[LDA] wurtzite ZnO with Na on 25% of the cation sites and Al on 25% of the cation sites, stress-free, one quasi-random Zn24Na12Al12O48 cell (remark: not checked against measurements): open-circuit longitudinal sound velocity along the c axis = 6.48 km/s
[r2SCAN] w-ZnO:Cd with Cd at 8.33% of cation sites, (0001) film at +2% biaxial strain, one quasi-random Zn44Cd4O48 cell (remark: not checked against measurements): open-circuit longitudinal sound velocity along the c axis = 5.86 km/s
[PBEsol] wurtzite Zn0.67Mg0.33O with In on 4.17% of the cation sites and compensating vacancies on 2.08% of the cation sites, stress-free, one quasi-random Zn29Mg16In2O48 cell (remark: not checked against measurements): open-circuit longitudinal sound velocity along the c axis = 6.24 km/s
[PBEsol] wurtzite GaN with 12.5% Mg and 12.5% Sn on the cation sublattice, stress-free, one quasi-random Ga36Mg6Sn6N48 cell (remark: not checked against measurements): open-circuit longitudinal sound velocity along the c axis = 7.41 km/s